Simulation summary

| Formula | Case | Functional | Bond length Ge-Ge [Å] |
|---|---|---|---|
| Ge(100)-p(2×2) (clean, buckled dimers) | surface Ge atom (bonded to 3 Ge; level with the surface's top heavy atom; one of 4 alike) | r2SCAN+rVV10 | 2.53 |